Simulation summary

- BiGa2AlN4 (space group #6): HSEsol calculated minimum direct band gap 1.526 eV
- GeTiO3 (space group #38): PBE (remark: doubtful) average electron effective mass 1.60 m_0